When the reaction Ni(dmap)2(g) + 2 SiH4(g) → NiSi2(s) + CH3N(CH3)CH2C(CH3)O(g) + CH3NCH2(g) + 3/2 C2H2(g) + 11/2 H2(g) + H2O(g) (dmap: 1-dimethylamino-2-propoxide) is calculated with rev-vdW-DF2 (remark: this method missed its lab check, putting depositions too far uphill), the electronic contribution to the reaction energy is 4.03 eV, the Gibbs reaction energy at 200 °C, all gases at 1 bar each is -1.80 eV, the Gibbs reaction energy at 300 °C, all gases at 1 bar each is -2.84 eV and the Gibbs reaction energy at 400 °C, all gases at 1 bar each is -3.90 eV.
We ran optB88-vdW//rev-vdW-DF2 on the reaction MoHCp(CO)3(g) + 3/4 CH3OH(g) → Mo(s) + CpH(g) + 3/8 CH2CHCCH(g) + 3/2 CO2(g) + 3/4 HCHO(g) (remark: this method missed its lab check, putting depositions too far uphill) and found that its electronic contribution to the reaction energy is 1.11 eV, its Gibbs reaction energy at 200 °C, all gases at 1 bar each is -0.12 eV, its Gibbs reaction energy at 300 °C, all gases at 1 bar each is -0.37 eV and its Gibbs reaction energy at 400 °C, all gases at 1 bar each is -0.61 eV.
We ran optB88-vdW//rev-vdW-DF2 on the reaction Ir(CH2CHCH2)3(g) + 51/2 H2O2(g) → Ir(s) + 9 CO2(g) + 33 H2O(g) (remark: this method missed its lab check, putting depositions too far uphill) and found that its electronic contribution to the reaction energy is -80.42 eV, its Gibbs reaction energy at 200 °C, all gases at 1 bar each is -90.90 eV, its Gibbs reaction energy at 300 °C, all gases at 1 bar each is -92.98 eV and its Gibbs reaction energy at 400 °C, all gases at 1 bar each is -95.00 eV.
When the reaction 12/7 Ni2Si(s) + Ni(EtCp)2(g) → 1/7 Ni31Si12(s) + 19/2 C(s) + 9/2 CH4(g) is calculated with optB88-vdW//rev-vdW-DF2 (remark: this method missed its lab check, putting depositions too far uphill), the electronic contribution to the reaction energy is -6.09 eV, the Gibbs reaction energy at 200 °C, all gases at 1 bar each is -8.16 eV, the Gibbs reaction energy at 300 °C, all gases at 1 bar each is -8.53 eV and the Gibbs reaction energy at 400 °C, all gases at 1 bar each is -8.89 eV.
We ran r2SCAN+rVV10//rev-vdW-DF2 on the reaction Sc(N(CH3)2)3(g) + 3 Al(C2H5)3(g) → Al3Sc(s) + 3 CH3NCH2(g) + 9 C2H4(g) + 6 H2(g) (remark: this method missed its lab check, putting depositions too far uphill) and found that its electronic contribution to the reaction energy is 11.88 eV, its Gibbs reaction energy at 200 °C, all gases at 1 bar each is 1.52 eV, its Gibbs reaction energy at 300 °C, all gases at 1 bar each is -0.28 eV and its Gibbs reaction energy at 400 °C, all gases at 1 bar each is -2.07 eV.
When the reaction Ir(C2H4)2Cp(g) + AlCl3(g) + 2 H2(g) → IrAl(s) + CpH(g) + 2 C2H4(g) + 3 HCl(g) is calculated with RPBE//rev-vdW-DF2 (remark: this method missed its lab check, putting depositions too far uphill), the electronic contribution to the reaction energy is 0.71 eV, the Gibbs reaction energy at 200 °C, all gases at 1 bar each is -0.83 eV, the Gibbs reaction energy at 300 °C, all gases at 1 bar each is -1.14 eV and the Gibbs reaction energy at 400 °C, all gases at 1 bar each is -1.45 eV.
When the reaction 3 IrF6(g) + 19/2 SiH3N(CH3)2(g) → Ir3Si5(s) + 9/2 SiF4(g) + 19/2 HN(CH3)2(g) + 19/2 H2(g) is calculated with RPBE//rev-vdW-DF2 (remark: this method missed its lab check, putting depositions too far uphill), the electronic contribution to the reaction energy is -42.97 eV, the Gibbs reaction energy at 200 °C, all gases at 1 bar each is -48.27 eV, the Gibbs reaction energy at 300 °C, all gases at 1 bar each is -49.42 eV and the Gibbs reaction energy at 400 °C, all gases at 1 bar each is -50.58 eV.
We ran optB88-vdW//rev-vdW-DF2 on the reaction Rh(CH2CHCH2)3(g) + 3/4 CH3CH2OH(g) → Rh(s) + 3 CH3CHCH2(g) + 3/4 CH2CO(g) (remark: this method missed its lab check, putting depositions too far uphill) and found that its electronic contribution to the reaction energy is -0.36 eV, its Gibbs reaction energy at 200 °C, all gases at 1 bar each is -2.31 eV, its Gibbs reaction energy at 300 °C, all gases at 1 bar each is -2.68 eV and its Gibbs reaction energy at 400 °C, all gases at 1 bar each is -3.05 eV.
We ran rev-vdW-DF2 on the reaction Ru(EtCp)2(g) + 7 N2H4(g) → Ru(s) + 14 HCN(g) + 16 H2(g) (remark: this method missed its lab check, putting depositions too far uphill) and found that its electronic contribution to the reaction energy is 17.55 eV, its Gibbs reaction energy at 200 °C, all gases at 1 bar each is -1.75 eV, its Gibbs reaction energy at 300 °C, all gases at 1 bar each is -4.85 eV and its Gibbs reaction energy at 400 °C, all gases at 1 bar each is -7.99 eV.
When the reaction Rh(C2H4)2Cp(g) → Rh(s) + 23/4 C(s) + 13/4 CH4(g) is calculated with optB88-vdW//rev-vdW-DF2 (remark: this method missed its lab check, putting depositions too far uphill), the electronic contribution to the reaction energy is -4.82 eV, the Gibbs reaction energy at 200 °C, all gases at 1 bar each is -6.10 eV, the Gibbs reaction energy at 300 °C, all gases at 1 bar each is -6.34 eV and the Gibbs reaction energy at 400 °C, all gases at 1 bar each is -6.57 eV.
When the reaction TaI5(gas) + 13/2 SiH3Cl(gas) ⟶ TaSi2(solid) + 5/4 SiI4(gas) + 13/4 SiH2Cl2(gas) + 13/2 H2(gas) is calculated with rev-vdW-DF2 (remark: this method missed its lab check, putting depositions too far uphill), the electronic contribution to the reaction energy is -2.01 eV, the Gibbs reaction energy at 200 °C, all gases at 1 bar each is -3.72 eV, the Gibbs reaction energy at 300 °C, all gases at 1 bar each is -4.04 eV and the Gibbs reaction energy at 400 °C, all gases at 1 bar each is -4.36 eV.
When the reaction Ni(EtCp)2(g) + 6 Al(CH3)2Cl(g) → NiAl3(s) + 3 Al(CH3)Cl2(g) + 23/7 cyclo[C(CHCH3)CHCHCHCH](g) + 131/14 H2(g) is calculated with rev-vdW-DF2 (remark: this method missed its lab check, putting depositions too far uphill), the electronic contribution to the reaction energy is 4.94 eV, the Gibbs reaction energy at 200 °C, all gases at 1 bar each is -0.50 eV, the Gibbs reaction energy at 300 °C, all gases at 1 bar each is -1.31 eV and the Gibbs reaction energy at 400 °C, all gases at 1 bar each is -2.15 eV.
We ran r2SCAN+rVV10//rev-vdW-DF2 on the reaction 13/15 Al3Ta(s) + TaF5(g) → 14/15 Ta2Al(s) + 5/3 AlF3(s) (remark: this method missed its lab check, putting depositions too far uphill) and found that its electronic contribution to the reaction energy is -5.95 eV, its Gibbs reaction energy at 200 °C, all gases at 1 bar each is -4.73 eV, its Gibbs reaction energy at 300 °C, all gases at 1 bar each is -4.49 eV and its Gibbs reaction energy at 400 °C, all gases at 1 bar each is -4.26 eV.
When the reaction Si2H6(g) → 2 Si(s) + 3 H2(g) is calculated with r2SCAN+rVV10//rev-vdW-DF2 (remark: not checked against measurements), the electronic contribution to the reaction energy is -0.48 eV, the Gibbs reaction energy at 200 °C, all gases at 1 bar each is -1.46 eV, the Gibbs reaction energy at 300 °C, all gases at 1 bar each is -1.64 eV and the Gibbs reaction energy at 400 °C, all gases at 1 bar each is -1.82 eV.
When the reaction MoF5(g) + 13/2 SiH3Cl(g) → MoSi2(s) + 5/4 SiF4(g) + 13/4 SiCl2(g) + 39/4 H2(g) is calculated with r2SCAN+rVV10//rev-vdW-DF2 (remark: this method missed its lab check, putting depositions too far uphill), the electronic contribution to the reaction energy is -2.50 eV, the Gibbs reaction energy at 200 °C, all gases at 1 bar each is -6.29 eV, the Gibbs reaction energy at 300 °C, all gases at 1 bar each is -6.98 eV and the Gibbs reaction energy at 400 °C, all gases at 1 bar each is -7.69 eV.
We ran RPBE//rev-vdW-DF2 on the reaction CoH(PF3)4(g) + 1/2 AlCl3(g) → Co(s) + 1/2 AlCl(g) + 4 PF3(g) + HCl(g) (remark: this method missed its lab check, putting depositions too far uphill) and found that its electronic contribution to the reaction energy is 3.05 eV, its Gibbs reaction energy at 200 °C, all gases at 1 bar each is -0.26 eV, its Gibbs reaction energy at 300 °C, all gases at 1 bar each is -0.89 eV and its Gibbs reaction energy at 400 °C, all gases at 1 bar each is -1.51 eV.
When the reaction Co(CH2CHCH2)(CO)3(g) + AlH(CH3)2(g) → CoAl(s) + 5/2 C2H2(g) + 3 CO(g) + 7/2 H2(g) is calculated with r2SCAN+rVV10//rev-vdW-DF2 (remark: this method missed its lab check, putting depositions too far uphill), the electronic contribution to the reaction energy is 8.03 eV, the Gibbs reaction energy at 200 °C, all gases at 1 bar each is 2.95 eV, the Gibbs reaction energy at 300 °C, all gases at 1 bar each is 2.07 eV and the Gibbs reaction energy at 400 °C, all gases at 1 bar each is 1.18 eV.
We ran rev-vdW-DF2 on the reaction 5 Al(C2H5)3(g) + TiI4(g) → TiAl(s) + 4 Al(C2H5)2I(g) + 7/2 C2H4(g) + 7/2 C2H6(g) (remark: this method missed its lab check, putting depositions too far uphill) and found that its electronic contribution to the reaction energy is -0.31 eV, its Gibbs reaction energy at 200 °C, all gases at 1 bar each is -3.52 eV, its Gibbs reaction energy at 300 °C, all gases at 1 bar each is -4.16 eV and its Gibbs reaction energy at 400 °C, all gases at 1 bar each is -4.78 eV.
When the reaction 3 Rh(CH2CHCH2)(CO)2(g) + 8 SiH2I2(g) → Rh3Si4(s) + 4 SiI4(g) + 3 CH3CHCH2(g) + 6 CO(g) + 13/2 H2(g) is calculated with r2SCAN+rVV10//rev-vdW-DF2 (remark: this method missed its lab check, putting depositions too far uphill), the electronic contribution to the reaction energy is -3.59 eV, the Gibbs reaction energy at 200 °C, all gases at 1 bar each is -8.18 eV, the Gibbs reaction energy at 300 °C, all gases at 1 bar each is -9.08 eV and the Gibbs reaction energy at 400 °C, all gases at 1 bar each is -9.97 eV.
We ran RPBE//rev-vdW-DF2 on the reaction Ni(Me-amd)2(g) → Ni(s) + 2 CH3NC(CH3)NCH2(g) + H2(g) (Me-amd: N,N'-dimethylacetamidinate) (remark: this method missed its lab check, putting depositions too far uphill) and found that its electronic contribution to the reaction energy is 1.48 eV, its Gibbs reaction energy at 200 °C, all gases at 1 bar each is -0.24 eV, its Gibbs reaction energy at 300 °C, all gases at 1 bar each is -0.53 eV and its Gibbs reaction energy at 400 °C, all gases at 1 bar each is -0.83 eV.
When the reaction Co(CH2CHCH2)(CO)3(g) + Si2H6(g) → CoSi2(s) + CH3CHCH2(g) + 3 CO(g) + 5/2 H2(g) is calculated with rev-vdW-DF2 (remark: this method missed its lab check, putting depositions too far uphill), the electronic contribution to the reaction energy is 0.13 eV, the Gibbs reaction energy at 200 °C, all gases at 1 bar each is -2.75 eV, the Gibbs reaction energy at 300 °C, all gases at 1 bar each is -3.30 eV and the Gibbs reaction energy at 400 °C, all gases at 1 bar each is -3.85 eV.
We ran optB88-vdW//rev-vdW-DF2 on the reaction Cu(hfac)2(g) + 8/3 Al(CH3)3(g) → CuAl2(s) + 2/3 Al(hfac)(CH3)2(g) + 4/3 CF2CCHCCF(g) + 8/3 CO(g) + 4 CH4(g) + 4 HF(g) (hfac: hexafluoroacetylacetonate) (remark: this method missed its lab check, putting depositions too far uphill) and found that its electronic contribution to the reaction energy is 4.14 eV, its Gibbs reaction energy at 200 °C, all gases at 1 bar each is -2.29 eV, its Gibbs reaction energy at 300 °C, all gases at 1 bar each is -3.54 eV and its Gibbs reaction energy at 400 °C, all gases at 1 bar each is -4.78 eV.
When the reaction Ru(EtCp)2(g) + 1/2 [AlCl3]2(g) + 13/2 H2(g) → RuAl(s) + 7 C2H4(g) + 3 HCl(g) is calculated with rev-vdW-DF2 (remark: this method missed its lab check, putting depositions too far uphill), the electronic contribution to the reaction energy is 4.74 eV, the Gibbs reaction energy at 200 °C, all gases at 1 bar each is 2.70 eV, the Gibbs reaction energy at 300 °C, all gases at 1 bar each is 2.18 eV and the Gibbs reaction energy at 400 °C, all gases at 1 bar each is 1.69 eV.
We ran RPBE//rev-vdW-DF2 on the overall reaction TiCl4(g) + 4 SiH4(g) = TiSi2(s) + 2 SiCl2(g) + 8 H2(g) (remark: this method missed its lab check, putting depositions too far uphill) and found that its electronic contribution to the reaction energy is 2.94 eV, its Gibbs reaction energy at 200 °C, all gases at 1 bar each is -0.14 eV, its Gibbs reaction energy at 300 °C, all gases at 1 bar each is -0.71 eV and its Gibbs reaction energy at 400 °C, all gases at 1 bar each is -1.30 eV.
We ran rev-vdW-DF2 on the reaction NbH3Cp2(g) + 4 SiH2Cl2(g) → NbSi2(s) + 2 SiCl2(g) + 5 C2H2(g) + 7/2 H2(g) + 4 HCl(g) (remark: this method missed its lab check, putting depositions too far uphill) and found that its electronic contribution to the reaction energy is 15.65 eV, its Gibbs reaction energy at 200 °C, all gases at 1 bar each is 8.29 eV, its Gibbs reaction energy at 300 °C, all gases at 1 bar each is 6.90 eV and its Gibbs reaction energy at 400 °C, all gases at 1 bar each is 5.51 eV.
We ran optB88-vdW//rev-vdW-DF2 on the reaction 5/8 WSi2(s) + WBr5(g) → 13/8 W(s) + 5/4 SiBr4(g) (remark: this method missed its lab check, putting depositions too far uphill) and found that its electronic contribution to the reaction energy is -1.98 eV, its Gibbs reaction energy at 200 °C, all gases at 1 bar each is -2.07 eV, its Gibbs reaction energy at 300 °C, all gases at 1 bar each is -2.09 eV and its Gibbs reaction energy at 400 °C, all gases at 1 bar each is -2.11 eV.
We ran rev-vdW-DF2 on the reaction Cu(dmap)2(g) → Cu(s) + 2 CH3N(CH3)CH2C(CH3)O(g) + H2(g) (dmap: 1-dimethylamino-2-propoxide) (remark: this method missed its lab check, putting depositions too far uphill) and found that its electronic contribution to the reaction energy is 0.31 eV, its Gibbs reaction energy at 200 °C, all gases at 1 bar each is -1.78 eV, its Gibbs reaction energy at 300 °C, all gases at 1 bar each is -2.15 eV and its Gibbs reaction energy at 400 °C, all gases at 1 bar each is -2.52 eV.
We ran rev-vdW-DF2 on the reaction 2 Ni(Me-amd)2(g) + SiH3Cl(g) → Ni2Si(s) + 3 HMe-amd(g) + CH3NCCH2(g) + HCN(g) + H2(g) + HCl(g) (HMe-amd: N,N'-dimethylacetamidine, Me-amd: N,N'-dimethylacetamidinate) (remark: this method missed its lab check, putting depositions too far uphill) and found that its electronic contribution to the reaction energy is 0.01 eV, its Gibbs reaction energy at 200 °C, all gases at 1 bar each is -2.98 eV, its Gibbs reaction energy at 300 °C, all gases at 1 bar each is -3.56 eV and its Gibbs reaction energy at 400 °C, all gases at 1 bar each is -4.14 eV.
When the reaction WBr5(g) + 9 SiH3Cl(g) → WSi2(s) + 5/2 SiBr2(g) + 9/2 SiCl2(g) + 27/2 H2(g) is calculated with RPBE//rev-vdW-DF2 (remark: this method missed its lab check, putting depositions too far uphill), the electronic contribution to the reaction energy is 5.27 eV, the Gibbs reaction energy at 200 °C, all gases at 1 bar each is -1.62 eV, the Gibbs reaction energy at 300 °C, all gases at 1 bar each is -2.89 eV and the Gibbs reaction energy at 400 °C, all gases at 1 bar each is -4.18 eV.
We ran optB88-vdW//rev-vdW-DF2 on the reaction 2 TiSi(s) + Si2H6(g) → 2 TiSi2(s) + 3 H2(g) (remark: not checked against measurements) and found that its electronic contribution to the reaction energy is -0.34 eV, its Gibbs reaction energy at 200 °C, all gases at 1 bar each is -1.36 eV, its Gibbs reaction energy at 300 °C, all gases at 1 bar each is -1.55 eV and its Gibbs reaction energy at 400 °C, all gases at 1 bar each is -1.75 eV.
When the reaction Ta(N(CH3)2)5(g) + 3/2 [AlH(CH3)2]3(g) → Al3Ta(s) + 3/2 Al(CH3)3(g) + 5 CH3NCH2(g) + 5/2 H2(g) + 9/2 CH4(g) is calculated with rev-vdW-DF2 (remark: this method missed its lab check, putting depositions too far uphill), the electronic contribution to the reaction energy is 4.62 eV, the Gibbs reaction energy at 200 °C, all gases at 1 bar each is -3.27 eV, the Gibbs reaction energy at 300 °C, all gases at 1 bar each is -4.75 eV and the Gibbs reaction energy at 400 °C, all gases at 1 bar each is -6.23 eV.
When the reaction 5 Al(C2H5)3(g) + TaBr5(g) → Ta(s) + 5 Al(C2H5)2Br(g) + 5/2 C2H4(g) + 5/2 C2H6(g) is calculated with rev-vdW-DF2 (remark: this method missed its lab check, putting depositions too far uphill), the electronic contribution to the reaction energy is -1.80 eV, the Gibbs reaction energy at 200 °C, all gases at 1 bar each is -4.43 eV, the Gibbs reaction energy at 300 °C, all gases at 1 bar each is -4.96 eV and the Gibbs reaction energy at 400 °C, all gases at 1 bar each is -5.47 eV.